DFT results

amorphous Ga-Zn oxide (Ga:Zn = 5:1), Ga atom (bonded to 5 O; 3.70 Å from the defect) at an O vacancy holding one H (charge -1; as H on metal; the missing O was bonded to 3 Ga and 1 Zn; nearest metals Ga at 1.6 Å, Ga at 1.7 Å, Ga at 2.3 Å, Zn at 2.6 Å and Ga at 3.4 Å)
functional: LAK on r²SCAN geometries
remark: such values missed their lab check; a learned potential made the glass; metals trap two of the electrons
⁷¹Ga C_Q: 20.7 MHz